{"formula": "monoclinic Ca2LaCu4Si4", "sg": "C2/m", "case": "silver dopant on a copper site (Ag_Cu) (3-fold site), on 1 of 12 sublattice sites", "xc": "MACE-MPA-0 (machine-learned potential)", "substitution energy [eV]": 0.29}
{"formula": "monoclinic Y3Co2Sn3(010) slab", "sg": "C2/m", "case": "8.6 Å thick", "xc": "MACE-MPA-0 (machine-learned potential)", "surface energy σ [J/m2]": 1.34}